First-principles data

Q: What does r2SCAN meta-GGA give for AlInBi4Se8 in P2/m (remark: doubtful: it relaxed to a cell whose proportions differ from the given one's by over 8%)?
A: The ΔH_f is -0.42 eV/atom.